Q: What does PBEsol on r2SCAN geometries give for an additional magnesium atom in the amorphous Si2N2O matrix (Fermi level at the middle of the band gap) (remark: not checked against measurements; a learned potential made the glass; no lower charge was tried; the guest binds to a flaw of the glass in some cells; this method may prefer other sites)?
A: The lowest-energy charge state is 0.00 e.

Task: estimate the r2SCAN result for interstitially incorporated Mo in H-containing amorphous SiBCN (8% H) (Fermi level at the middle of the band gap) (remark: not checked against measurements; the glass is a bond-switching model; no lower charge was tried; the guest binds to a flaw of the glass in some cells).
Answer: lowest-energy charge state 0.00 e